crystal	symmetry	case	method	ionization potential [eV]
Mg₂C₃ (100)	C2/m, no. 12	18.6 Å thick	N12-SX	4.22